DFT results

PET-OMat-S (machine-learned potential) run on Cs2PbZnBr6 (P4/mmm), at 1.5 GPa finished: cell volume per atom = 35.3 Å^3/atom
PBEsol run on NaScZn4N4 (P2/m) finished: cell volume per atom = 11.2 Å^3/atom